We ran HSE06 on ScOBr (Pmmn) and found that its calculated Eg (direct) is 4.90 eV.
We ran G0W0 from r2SCAN, before the exciton on orthorhombic Na2PdP2O7 (Imm2, No. 44) and found that its calculated G0W0 band gap without excitonic effects is 4.68 eV.